Computed values

With r²SCAN+rVV10, we obtain for the cesium triiodide (001) surface in No. 62 (slab thickness = 10.1 Å) an EA of 4.01 eV.

Calculations on the (11-20) surface of Ca2Zn2S3Se in P3m1 (10.4 Å film) with DFT (LDA) yield an EA of 3.17 eV.

Calculations on the (110) surface of Li3Cl2I in I4/mmm (5.5 Å film) with PBE0@PBE yield an EA of 1.06 eV.

Calculations on the potassium metaantimonate (10-11) surface in No. 148 (slab thickness = 18.2 Å) with r²SCAN+D3(BJ) yield an EA of 1.81 eV.

With DFT (LDA), we obtain for the (001) surface of CdHfO3 in C2/m (21.2 Å film) an EA of 4.13 eV.

With revPBE+D3, we obtain for the CaSrPBr (110) surface in No. 123 (slab thickness = 12.3 Å) an EA of 2.59 eV.

With DFT-PBEsol, we obtain for the β-copper(I) chloride (10-10) surface (slab thickness = 9.7 Å) an EA of 4.21 eV.

With PBEsol+D3, we obtain for the sodium hexafluoroarsenate (001) surface in No. 225 (slab thickness = 8.1 Å) an EA of 4.95 eV.